First-principles data

We ran HSE06 on Ag_i^{0} in NaAgC2 [P4/mmm] (32-atom simulation cell) (remark: doubtful) and found that its total spin magnetic moment of the cell is 0.000 μB and its highest spin moment of any atom is 0.000 μB. When the (010) surface plane of MgHg2Te3 [Cc] (13.7-Å-thick slab) is calculated with HSE06, the ionisation energy is 5.55 eV. We ran HSE06 on the (110) surface plane of Rh8Al [I4/mmm] (17.0-Å-thick slab) and found that its work function φ is 4.93 eV. We ran PET-OMat-S+D3(BJ) (machine-learned potential) on MgAl2Se3S [Cm] and found that its Hill shear modulus is 20.70 GPa, its Young's modulus (Voigt–Reuss–Hill average) is 53.52 GPa, its frequency of the highest optical mode at Γ in the computed cell is 440.8 1/cm, its ΔH_mix relative to MgAl2Se4 (I-42m) and MgAl2S4 (I-42m) is 4.156 meV per atom, its Poisson's ratio from the Hill-averaged bulk and shear moduli is 0.293 and its speed of sound (longitudinal, polycrystalline) is 4.502 km/s. We ran r²SCAN on TiNb5Co16Al2 [Fmmm] and found that its ΔH_mix relative to Ti3Co8Al (Pmmm) and Nb3Co8Al (Pmmm) is 25.60 meV per atom. When Cs2KLi3Se3O12 [Imm2] is calculated with SevenNet-0 (machine-learned potential), the volume per atom is 20.2 Å^3/atom. We ran HSE03 on Ag3AuIn8 [P422] and found that its calculated energy band gap is 0.00 eV. We ran HSE06 on the (100) surface plane of Cs2AsF5 [I4mm] (13.2-Å-thick slab) and found that its ionisation energy is 7.03 eV. We ran PET-OMat-S (machine-learned potential) on TaTiMoAl8Ni [P3m1] and found that its B0 is 128 GPa. We ran BEEF-vdW on Va_Ag^{0} (site 1 of 2) in Au12Ag3Zn [P4/mmm] (32-atom cell, chemical potentials of the pure elements) (remark: doubtful: it includes the strain energy of another functional's geometry) and found that its E_f is 0.27 eV. We ran HSEsol on the (001) surface plane of ThPo2Br2 [C2/m] (13.5-Å-thick slab) and found that its ionisation energy is 5.11 eV. We ran r²SCAN on YAgSSe [R-3m] and found that its volume per atom is 23.3 Å^3/atom.